Calculated properties

Task: estimate the r²SCAN, for the best-conducting or the mean polarisation result for AgBa3Bi4O12 (I4/mmm, No. 139).
Answer: lowest plasmon energy ħω_p (highest-conductivity or averaged polarization) 1.62 eV

Task: estimate the r²SCAN+rVV10, for the best-conducting or the mean polarisation result for Hg8Te (P4/m, No. 83).
Answer: lowest plasmon energy ħω_p (highest-conductivity or averaged polarization) 9.83 eV

Q: What does r²SCAN, for the best-conducting or the mean polarisation give for Hg9Rh4Sm11 (Cmmm, No. 65)?
A: The lowest plasmon energy ħω_p (highest-conductivity or averaged polarization) is 12.71 eV.

Q: What does r²SCAN, for the best-conducting or the mean polarisation give for La5Sb3 (P6_3/mcm, No. 193) (wavelength: 555, thickness: 10) (remark: above a zero of ε1 at 0.94 eV that is too damped to count)?
A: The lowest plasmon energy ħω_p (highest-conductivity or averaged polarization) is 12.39 eV.

Q: What does r²SCAN, for the best-conducting or the mean polarisation give for Ag9Ba (Cmmm, No. 65) (remark: above a zero of ε1 at 3.50 eV that is too damped to count)?
A: The lowest plasmon energy ħω_p (highest-conductivity or averaged polarization) is 7.28 eV.

Q: What does r²SCAN, for the best-conducting or the mean polarisation give for Al2Mo (P6_222, No. 180) (remark: above a zero of ε1 at 0.62 eV that is too damped to count)?
A: The lowest plasmon energy ħω_p (highest-conductivity or averaged polarization) is 18.77 eV.

Task: estimate the r²SCAN, for the best-conducting or the mean polarisation result for CaSc4Te8Y3 (R-3m, No. 166) (remark: above a zero of ε1 at 2.03 eV that is too damped to count).
Answer: lowest plasmon energy ħω_p (highest-conductivity or averaged polarization) 16.05 eV

Task: estimate the r²SCAN, for the best-conducting or the mean polarisation result for K2ORb4 (I4/mmm, No. 139).
Answer: lowest plasmon energy ħω_p (highest-conductivity or averaged polarization) 2.82 eV